DFT results

## RbAgSiF6 (P312), He_i^×, 27-atom supercell, elemental reference states
vdW-DF3-opt1 results
remark: doubtful: it includes the strain energy of another functional's geometry
formation energy: -0.02 eV

## Ni8Cu3 (C2/m)
DFT (PBEsol) results
mean density of states in a window of roughly ±0.4 eV centred on E_F: 1.424 states/eV per atom
spin polarisation in the vicinity of the Fermi level: -48.14 %
maximum site-projected spin moment: 0.580 μB

## ordered Cd0.2Hg0.4Zn0.4Te (R3m)
DFT (r2SCAN) results
average volume per atom: 32.6 Å3/atom

## ThOI2 (R3m)
rVV10 results
theoretical band-gap energy: 1.44 eV